DFT results

compound, symmetry, theory, result
tetragonal Ti10CoSb5, I422, r2SCAN meta-GGA, Fermi-level DOS projected onto Ti 3d orbitals (per eV per Ti atom) 1.04; Fermi-level DOS projected onto Co 3d orbitals (per eV per Co atom) 0.63; Fermi-level DOS projected onto Sb 5s orbitals (per eV per Sb atom) 0.007; Fermi-level DOS projected onto Sb 5p orbitals (per eV per Sb atom) 0.056
Ba5Ag2Zn5, C2/m, r2SCAN meta-GGA, zz component of the Ag electric-field-gradient tensor in its principal axis system 9.15 ×10²¹ V/m²; ηQ(Ag) 0.48
monoclinic ordered Cs0.5Na0.5VO3, C2/c, r2SCAN meta-GGA, hole effective mass along the b axis 8.1 m_0; valence-band hole effective mass at an angle of 10° to a 19 m_0; effective mass of holes at 10° to the ab-plane normal 29 m_0
tetragonal V5Cr4Ru, P4/mmm, r2SCAN meta-GGA, volume scaling exponent of the magnetic moment 5.27; bulk modulus 152 GPa
MgCu2Al5, Immm, r2SCAN meta-GGA, Fermi-level DOS projected onto Cu 3d orbitals (per eV per Cu atom) 0.068; Fermi-level DOS projected onto Al 3p orbitals (per eV per Al atom) 0.20
TlTaS3, Pnma, r²SCAN shifted to the HSE06 gap, theoretical excess of the optical onset over the energy gap 0.21 eV; direct-transition absorption onset at α = 10 × 10⁴ cm⁻¹ 1.79 eV; α_dir(589 nm) 21 per μm; ideal solar conversion efficiency of a 0.5 micron thick PV cell without phonon-assisted absorption 26.5 %
Hf2Pd9Ga, P4/mmm, r2SCAN meta-GGA, ε′(633 nm) 16; ε″(633 nm) 37
Na2PtBr5, Cmcm, r²SCAN+rVV10, ε′(633 nm) 3.2; ε″(633 nm) 0.55
tetragonal SrRh2Sn2, I4/mmm, r2SCAN meta-GGA, shortest Rh–Sn bond length 2.60 Å; shortest Sr–Sn bond length 3.49 Å
orthorhombic CeRh2Sn, Amm2, r2SCAN meta-GGA, L* 80; CIE a* -1; b* 0.00; C* 1
trigonal KCr2Cl6, P-31m, r²SCAN+U+rVV10, avg. Bader charge (K) 0.87 e; avg. Bader charge (Cr) 1.55 e; avg. Bader charge (Cl) -0.66 e
hexagonal Rh2SbTe2, P63/mmc, r²SCAN+rVV10, zz component of the Te electric-field-gradient tensor in its principal axis system -4.61 ×10²¹ V/m²; ηQ(Te) 0.00